Simulation summary

compound & symmetry & case & method & work function [eV] \\
\hline
Hf₂TaW₃ & P6₃/mmc, no. 194 & (11-22) surface & r2SCAN meta-GGA & 3.96 \\